At the HSE06 on r²SCAN geometries level, the threading mixed (a+c) dislocation in AlN (P6₃mc) (Burgers vector 1/3⟨11-23⟩, line along [0001], glide plane (1-100), lowest core structure found, dipole array with cores 17 Å apart) (remark: this method missed its lab check) shows a highest occupied electronic state of the two cores, referenced to the bulk valence band edge (bulk Eg = 5.59 eV) of 0.70 eV and a lowest unoccupied state above the bulk valence band maximum, over both dislocation cores, for a bulk band gap of 5.59 eV of 4.72 eV.

At the HSE06 on r²SCAN geometries level, the Frank partial of interstitial type in AlAs (F4̄3m) (Burgers vector 1/3⟨111⟩, line along ⟨110⟩, fault plane (111), lowest core structure found, dipole array with cores 19 Å apart) (remark: this method missed its lab check; the cell has little or no gap, so it may not be converged) shows a highest occupied electronic state of the two cores, referenced to the bulk valence band edge (bulk Eg = 2.09 eV) of 1.06 eV and a lowest unoccupied state above the bulk valence band maximum, over both dislocation cores, for a bulk band gap of 2.09 eV of 1.31 eV.

According to HSE06 on r²SCAN geometries, the 90° Shockley partial in BAs (F4̄3m) (Burgers vector 1/6⟨112⟩, line along ⟨110⟩, glide plane (111), core structure: glide set, with the single-period reconstruction, dipole array with cores 16 Å apart) (remark: this method missed its lab check; the cell has little or no gap, so it may not be converged; bands overlap or are partly filled) has a highest occupied electronic state of the two cores, referenced to the bulk valence band edge (bulk Eg = 1.84 eV) of 0.03 eV and a lowest unoccupied state above the bulk valence band maximum, over both dislocation cores, for a bulk band gap of 1.84 eV of 0.10 eV.

According to r2SCAN meta-GGA, the basal 90° Shockley partial in SiC (P63mc) (4H polytype, Burgers vector 1/3⟨1-100⟩, line along ⟨11-20⟩, glide plane (0001), core structure: glide set, with the single-period reconstruction, dipole array with cores 19 Å apart) (remark: the same calculation in HSE06 missed its lab check) has a highest occupied electronic state of the two cores, referenced to the bulk valence band edge (bulk Eg = 2.61 eV) of 0.50 eV and a lowest unoccupied state above the bulk valence band maximum, over both dislocation cores, for a bulk band gap of 2.61 eV of 2.07 eV.

According to r2SCAN meta-GGA, the perfect 60° dislocation in GaSb (F4̄3m) (Burgers vector 1/2⟨110⟩, line along ⟨110⟩, glide plane (111), core structure: glide set, with a 5/7 ring and a single period, dipole array with cores 21 Å apart) (remark: the same calculation in HSE06 missed its lab check) has a highest occupied electronic state of the two cores, referenced to the bulk valence band edge (bulk Eg = 0.42 eV) of 0.12 eV and a lowest unoccupied state above the bulk valence band maximum, over both dislocation cores, for a bulk band gap of 0.42 eV of 0.27 eV.

At the HSE06 on r²SCAN geometries level, the Frank partial of vacancy type in GaP (F-43m) (Burgers vector 1/3⟨111⟩, line along ⟨110⟩, fault plane (111), core structure: 5/7 ring, with every atom fourfold, dipole array with cores 16 Å apart) (remark: this method missed its lab check; the cell has little or no gap, so it may not be converged; bands overlap or are partly filled) shows a highest occupied electronic state of the two cores, referenced to the bulk valence band edge (bulk Eg = 2.23 eV) of 1.12 eV and a lowest unoccupied state above the bulk valence band maximum, over both dislocation cores, for a bulk band gap of 2.23 eV of 1.15 eV.

According to dielectric-dependent r²SCAN hybrid on r²SCAN geometries, the perfect 60° dislocation in CdTe (F4̄3m) (Burgers vector 1/2⟨110⟩, line along ⟨110⟩, glide plane (111), core structure: glide set, with a 5/7 ring and a single period, dipole array with cores 22 Å apart) (remark: the same calculation in HSE06 missed its lab check) has a highest occupied electronic state of the two cores, referenced to the bulk valence band edge (bulk Eg = 1.82 eV) of 0.82 eV and a lowest unoccupied state above the bulk valence band maximum, over both dislocation cores, for a bulk band gap of 1.82 eV of 1.69 eV.

At the r2SCAN meta-GGA level, the 90° Shockley partial in Si (Fd3̄m) (Burgers vector 1/6⟨112⟩, line along ⟨110⟩, glide plane (111), core structure: glide set, with the double-period reconstruction, dipole array with cores 19 Å apart) (remark: the same calculation in HSE06 missed its lab check) shows a topmost filled level measured from the top of the bulk valence band, at a bulk gap of 0.77 eV of 0.07 eV and a lowest unoccupied state above the bulk valence band maximum, for a bulk band gap of 0.77 eV of 0.59 eV.

According to dielectric-dependent r²SCAN hybrid on r²SCAN geometries, the basal 90° Shockley partial in ZnO (P6₃mc) (Burgers vector 1/3⟨1-100⟩, line along ⟨11-20⟩, glide plane (0001), core structure: glide set, unreconstructed, dipole array with cores 15 Å apart) (remark: the same calculation in HSE06 missed its lab check; the cell has little or no gap, so it may not be converged; an electronic state is unsure) has a highest occupied electronic state of the two cores, referenced to the bulk valence band edge (bulk Eg = 3.36 eV) of 1.84 eV and a lowest unoccupied state above the bulk valence band maximum, over both dislocation cores, for a bulk band gap of 3.36 eV of 2.44 eV.

At the LAK on r²SCAN geometries level, the Lomer edge dislocation in InAs (F-43m) (Burgers vector 1/2⟨110⟩, line along ⟨110⟩, glide plane (001), core structure: 5/7 ring, dipole array with cores 21 Å apart) (remark: the same calculation in HSE06 missed its lab check; the cell has little or no gap, so it may not be converged; the crystal between the cell's cores is strongly sheared; bands overlap or are partly filled) shows a highest occupied electronic state of the two cores, referenced to the bulk valence band edge (bulk Eg = 0.26 eV) of 0.29 eV and a lowest unoccupied state above the bulk valence band maximum, over both dislocation cores, for a bulk band gap of 0.26 eV of 0.29 eV.

At the r2SCAN meta-GGA level, the perfect screw dislocation in InP (F4̄3m) (Burgers vector 1/2⟨110⟩, line along ⟨110⟩, core structure: glide set, reconstructed with a double period, dipole array with cores 20 Å apart) (remark: the same calculation in HSE06 missed its lab check) shows a topmost filled level measured from the top of the bulk valence band, at a bulk gap of 1.03 eV of 0.13 eV and a lowest unoccupied state above the bulk valence band maximum, for a bulk band gap of 1.03 eV of 0.93 eV.

According to r2SCAN meta-GGA, the perfect 60° dislocation in AlSb (F-43m) (Burgers vector 1/2⟨110⟩, line along ⟨110⟩, glide plane (111), core structure: glide set, with a 5/7 ring and a single period, dipole array with cores 21 Å apart) (remark: the same calculation in HSE06 missed its lab check) has a highest occupied electronic state of the two cores, referenced to the bulk valence band edge (bulk Eg = 1.52 eV) of 0.23 eV and a lowest unoccupied state above the bulk valence band maximum, over both dislocation cores, for a bulk band gap of 1.52 eV of 0.94 eV.

At the HSE06 on r²SCAN geometries level, the perfect 60° dislocation in ZnSe (F4̄3m) (Burgers vector 1/2⟨110⟩, line along ⟨110⟩, glide plane (111), core structure: glide set, with a 5/7 ring and a single period, dipole array with cores 20 Å apart) (remark: this method missed its lab check) shows a highest occupied electronic state of the two cores, referenced to the bulk valence band edge (bulk Eg = 2.42 eV) of 1.23 eV and a lowest unoccupied state above the bulk valence band maximum, over both dislocation cores, for a bulk band gap of 2.42 eV of 1.85 eV.